Computed values

Calculations on anatase TiO2 ((101) film at -2% biaxial strain, space group C2/m) with PBEsol (remark: not checked against measurements) yield a strain energy with respect to the stress-free structure of 23.7 meV per formula unit and a mean in-plane stress σ<sub>∥</sub> (tension positive) of -5.5 GPa.